Calculated properties

| formula | case | functional | remark | average interatomic distance in the bonds that stretch [Å] |
|---|---|---|---|---|
| hydroxylated α-cristobalite SiO₂(101) (single silanols, 4.9 OH/nm²) | band of the antisymmetric C-H stretch of CH3 bonded to Al (6 modes per cell) at the reacting site after the step O-SiMe3* + [AlMe2(OiPr)]2 → O-Al2Me3(OiPr)2* + SiMe4 (earlier: SiMe3(NMe2) binds at O-H and loses NMe2 as HNMe2), cell area 1.6 nm² | rev-vdW-DF2 | the product may have lower forms | 1.105 |